DFT results

Compound & Symmetry & Case & Theory & Result \\
\hline
GaLaZn & P6₃/mmc, no. 194 & - & DFT (PBEsol) & density of states within about 0.2 eV of the Fermi level 0.762 states/eV per atom \\
Cr₂HfN₅Ti₂ & R3m, no. 160 & under biaxial strain of +2.4% in the (0001) plane & DFT (PBEsol) & density of states within about 0.2 eV of the Fermi level 0.385 states/eV per atom; spin polarisation near the Fermi level 2.73 %; largest spin moment on one atom 2.244 μB; energy relative to the unstrained cell 17.48 meV/atom; mean in-plane stress, positive in tension 12.35 GPa \\